We ran r2SCAN+rVV10 on monoclinic Cd2Pb8SeS5Te4 (Cm) (remark: doubtful: it includes the strain energy of another functional's geometry) and found that its Pb4CdSe3Te2–Pb4CdS3Te2 mixing energy (R-3m endmembers as reference) is 3.005 meV atom⁻¹. When the (110) face of tetragonal Zn2PtTa (P4mm) (film 4.0 angstroms in thickness) is calculated with HSE03+SOC (remark: doubtful: it includes the strain energy of another functional's geometry), the E_surf is 1.7 J/m². We ran r2SCAN+SOC on a substitutional Se impurity at the S site (Se_S) (site 2 of 8) in trigonal ZrHf4S8Te2 (P3m1) (sublattice concentration 1/24) and found that its electronic density of states near the Fermi level (within about 0.4 eV) is 0.212 states/eV per atom. When the (100) face of orthorhombic GaPdMg (Pnma) (film 8.7 angstroms in thickness) is calculated with r2SCAN+rVV10+SOC, the electronic density of states near the Fermi level (within about 0.2 eV) is 0.438 states/eV per atom. When Sc substituting for Zr in ZrZn3 (Pm-3m) (1 in 8) is calculated with optB88-vdW, the electronic density of states near the Fermi level (within about 0.4 eV) is 0.667 states/eV per atom. We ran PBEsol on Au6ZnGa (C2/m) (remark: doubtful) and found that its electronic density of states near the Fermi level (within about 0.4 eV) is 0.268 states/eV per atom. We ran HSE06 on monoclinic Sn2CaRb2Se4 (C2/m) and found that its calculated direct band gap is 1.276 eV. We ran PBEsol on the (11-20) face of rhombohedral Pb3MgS4 (R-3m) (film 10.1 angstroms in thickness) and found that its E_surf is 0.5 J/m². We ran HSE06 on the (100) face of tetragonal SnAg2BeSe4 (I-4) (film 11.8 angstroms in thickness) (remark: doubtful: it includes the strain energy of another functional's geometry) and found that its E_surf is 0.8 J/m². When a substitutional Sb impurity at the S site (Sb_S) (site 3 of 4) in monoclinic Sn3Pb4S4Se3 (Cm) (sublattice concentration 1/12) is calculated with PBEsol (remark: doubtful), the ΔE_sub is 1.9 eV. We ran HSEsol on the (010) face of monoclinic Al2In2PSb3 (Cm) (film 8.7 angstroms in thickness) and found that its calculated direct band gap is 1.797 eV. When the (0001) face of rhombohedral Co2IrSc4 (R-3m) (film 14.2 angstroms in thickness) is calculated with HSE06, the electronic density of states near the Fermi level (within about 0.2 eV) is 0.539 states/eV per atom. When the (110) face of tetragonal Cu7Ag3 (P4/mmm) (film 6.0 angstroms in thickness) is calculated with PBEsol, the E_surf is 1.5 J/m². When a substitutional Mn impurity at the Mo site (Mn_Mo) in A15 SnMo3 (Pm-3n) (sublattice concentration 1/24) is calculated with HSE06 (remark: doubtful), the total magnetic moment per cell is 3.159 Bohr magnetons. When rhombohedral Sn4AuPd2 (R-3m) is calculated with r2SCAN+SOC, the electronic density of states near the Fermi level (within about 0.2 eV) is 0.332 states/eV per atom. When orthorhombic Cd2Zn2Pd4PtNi3Sc4 (Fmm2) is calculated with PBEsol, the formation energy per atom is -0.6 eV/atom.